Calculated properties

bare C54-phase TiSi$_{2}$(001), C atom (bonded to 3 H and C; one of 2 alike) of intact adsorbed iPrOH, coverage 0.64 per nm² by r²SCAN ΔSCF on r²SCAN+rVV10 geometries (remark: not checked against measurements; the thin slab distorts; the surface is metastable, as it has a lower form; the hole is probably overscreened in this small cell) -> core-level C 1s binding-energy shift (relative to C bonded to 3 H and C in gaseous iPrOH, a mean over 2 such atoms, after adding the adsorbate-free surface's work function) -0.67 eV, final-state (screening) part of the C 1s shift (relative to C bonded to 3 H and C in gaseous iPrOH, a mean over 2 such atoms, after adding the adsorbate-free surface's work function) -1.71 eV
anatase polymorph of TiO$_{2}$ with substitution of 1 Ti by P and 1 O by N in every 16 formula units, lowest arrangement found, stress-free, space group P1, the ideal anatase cell's axes a ≤ b, single domain at 0 K and fixed strain by r²SCAN+rVV10 with PBEsol's Born charges and ε∞ (remark: this method missed its lab check; the cell is polar, so this may be a frozen ferroelectric's response) -> secant permittivity along b between ±1 MV/cm 51.0, electric-field-induced polarisation at 1 MV/cm along the stiffer of +b and −b 4.37 μC cm⁻², stored energy density at 1 MV/cm along the b axis for the stiffer field polarity 2.17 J/cm³, field-induced polarization at 1 MV/cm along b in the softer sense 4.49 μC cm⁻², b-axis energy storage density (ESD) at 1 MV/cm in the softer sense 2.24 J/cm³
hydroxylated ($\bar{1}$11) surface of monoclinic HfO$_{2}$ with 2.3 terminal and 2.3 bridging OH groups per nm², surface Hf atom (bonded to 6 O and H; 1.7 Å below the adsorbate-free surface's top heavy atom; one of 2 alike) beside intact adsorbed SiH2(NMe2)2, coverage 0.76 per nm² by PBEsol ΔSCF on r²SCAN+rVV10 geometries (remark: its lab check passed, but had no case like this; a bond of the surface opens; less sure for a transition metal in a compound) -> Hf 4f7/2 binding energy shift relative to the substrate peak -0.02 eV
ordered Ga$_{0.875}$Al$_{0.125}$As (F$\bar{4}$3m), silicon interstitial defect ($\mathrm{Si_{i}}$), an ordered alloy by HSE06 (remark: a further charge may be stable; a charge may not be stable; a lower state may be missing; the guest may have taken a host atom's site; this method missed its lab check) -> most positive thermodynamically stable charge state 4 e
β-Ga2O3 (C2/m), As on Ga's site, charge +1, spin 1/2, on the Ga site with 4 O at a mean 1.84 Å, about Cs symmetry, nucleus: O with 1 As at 1.77 Å and 2 Ga at 1.90 to 2.11 Å, 1.77 Å from the atom with the most spin, mean of 2 alike by PBEsol on HSE06 geometries (remark: this charge is never the stable one) -> a$_{iso}$(¹⁷O) -55.1 MHz, anisotropic part b of the ¹⁷O hyperfine interaction (A∥ = a$_{iso}$ + 2b) -9.27 MHz, e²qQ/h for ¹⁷O 7.68 MHz, net spin within the atom's Voronoi cell 0.057 electrons
interstitial H in the Si$_{3}$N$_{4}$/Si(111) interface region, 0.3 Å into the Si from interface 1, bonded to 1 N at charge +1, bonded to 1 Si at charge -1 by HISS (remark: one site in one model; shallow levels aren't counted; its depth differs with its charge) -> stable charge state throughout the Si band gap 1 e
gas-phase proton-transfer reaction TiClI$_{3}$ + HCl → TiCl$_{2}$I$_{2}$ + HI by ωB97X-D3(BJ) -> Ti-Cl bond length in the first product (bond formed by the reaction) 2.15 Å, Mayer bond index for the Ti-Cl bond formed in the first product 1.22, net atomic charge of Ti in the first product by Hirshfeld partitioning 0.29 e, length of the new hydrogen–iodine bond in the second reaction product 1.61 Å, Mayer bond order between the newly bonded H and I atoms in the second product 0.99
N on Si's site with added H near the interface of SiO2 on Si0.75Ge0.25(001) strained to Si, 8.1 Å into the Si0.75Ge0.25 from interface 1 by TASK (remark: one site in one model; shallow levels aren't counted; the passivant doesn't stay bonded at the defect) -> stable charge state for E$_{F}$ from E$_{V}$ to E$_{C}$ in Si$_{0.75}$Ge$_{0.25}$ 0.00 e
gas-phase dissociative electron attachment e⁻ + SbH2(OtBu) → SbH2 + OtBu⁻ by PBE0-D3(BJ)//ωB97X-D3(BJ) (remark: not checked against measurements) -> thermochemical threshold E$_{th}$(0 K) 0.92 eV
F on O's site in amorphous Ga-Zn oxide (Ga:Zn = 5:1) by HISS (remark: a learned potential made the glass; not checked against measurements) -> standard deviation of the ε(+1/-1) transition level across defect sites 0.27 eV
wurtzite ZnO (P63mc), Cu on Zn's site next to Si on Zn's site, charge +2, C1 symmetry, local vibrational mode: the 2nd highest of 4 by r²SCAN -> proportion of the vibrational mode's kinetic energy localised on the silicon of the defect 0.45, mode kinetic energy fraction on O at 1.67 Å from the defect Si atom (higher value of 2 such neighbors) 0.28, kinetic energy distribution (KED) fraction for the more weakly contributing of 2 O atoms located 1.67 Å from the defect Si 0.24, angle of the mode eigenvector to the crystallographic c axis at the defect's silicon atom 89 °
β-Si3N4(0001) with 6.0 NH2 and 6.0 NH per nm², band of the antisymmetric Si-N stretch of N bonded to Hf and two Si (one mode per cell) at the reacting site before the step N-HfCl3* + N2H4 → N-HfCl2(NHNH2)* + HCl (earlier: HfCl4 binds at N-H and loses Cl as HCl), 1.5 nm² cell by PBEsol (remark: such values missed their lab check in r2SCAN+rVV10) -> harmonic vibrational frequency 1032 1/cm